When F on O's site in amorphous InGaZnO4 of low density (5.24 g/cm³) (at an O site originally bonded to Ga at 1.80 Å, Ga at 1.87 Å, Zn at 1.95 Å, Fermi level at the conduction band minimum, against ½F2 and ½O2) is calculated with HISS (remark: a learned potential made the glass; not checked against measurements; one site in one model), the formation energy in charge state +1 is -0.14 eV.